r²SCAN gives a (100)-oriented PdYBC surface in P4/nmm, No. 129 (11.1 Å thick film) a density of states within about 0.2 eV of the Fermi level of 0.212 states/eV per atom. mBEEF gives Nb2Ta6Ti in P-3m1, No. 164 a density of states within about 0.2 eV of the Fermi level of 1.397 states/eV per atom. GGA-PBEsol predicts that RhRuCaC2 in I-4m2, No. 119 has a density of states within about 0.2 eV of the Fermi level of 0.349 states/eV per atom, a shear modulus (Hill average) of 53.24 GPa, a Young's modulus (Hill average) of 139.8 GPa, an elastic constant C11 of 309.3 GPa, an elastic constant C12 of 165.1 GPa and an elastic constant C13 of 43.03 GPa. mBEEF predicts that GaNiRuMn in F-43m, No. 216 has a density of states within about 0.2 eV of the Fermi level of 0.403 states/eV per atom, a mean Fermi velocity of 2.506 10⁵ m/s, a spin polarisation near the Fermi level of 64.42 % and a largest spin moment on one atom of 3.568 μB.